α-cristobalite SiO2(101) with 4.9 single silanols per nm², band of the Hf-Cl stretch of Cl bonded to Hf (mixed with the torsion of OH bonded to Si; one mode per cell) at the reacting site after the step O-HfCl3* + O → O-HfOCl2* + Cl (earlier: HfCl4 binds at O-H and loses Cl as HCl), 1.6 nm² cell
functional: rev-vdW-DF2
remark: such values missed their lab check in r2SCAN+rVV10; the product may have lower forms; less sure, as it couples to atoms that were held
harmonic vibrational frequency: 332 cm⁻¹